DFT results

| Crystal | Space group | System | Functional | Remark | Result |
|---|---|---|---|---|---|
| α-quartz SiO2 | P3221, #154 | V_Si center, charge -1, spin 1/2, about C1 symmetry, nucleus: O with 2 Si at 1.61 Å, 2.5 Å from the atom with the most spin | DD-PBE0 on HSE06 geometries | this charge is never the stable one | a_iso(¹⁷O) -20.0 MHz; anisotropic ¹⁷O hyperfine coupling constant b (A∥ = a + 2b) -6.42 MHz; ¹⁷O CQ -5.68 MHz; Voronoi spin population of the atom 0.032 electrons |
| monoclinic HfO2 | - | Mn_Hf center, charge 0, spin 3/2, about C1 symmetry, nucleus: O with 1 Mn at 1.93 Å and 2 Hf at 2.14 to 2.19 Å, 1.93 Å from the atom with the most spin | PBEsol on HSE06 geometries | - | a_iso(¹⁷O) 0.82 MHz; anisotropic ¹⁷O hyperfine coupling constant b (A∥ = a + 2b) 3.72 MHz; ¹⁷O CQ -4.89 MHz; Voronoi spin population of the atom 0.041 electrons |
| alpha-Al2O3 | R-3c | Ge on Al's site next to a vacancy of O, charge -2, spin 1/2, about C1 symmetry, nucleus: O with 3 Al at 1.77 to 1.85 Å, 2.41 Å from the atom with the most spin | hybrid DFT (HSE06) | - | a_iso(¹⁷O) -88.5 MHz; anisotropic ¹⁷O hyperfine coupling constant b (A∥ = a + 2b) -13.3 MHz; ¹⁷O CQ 2.54 MHz; electric field gradient asymmetry parameter 0.85; Voronoi spin population of the atom 0.095 electrons; integrated s spin density inside the atomic PAW sphere 0.010 electrons |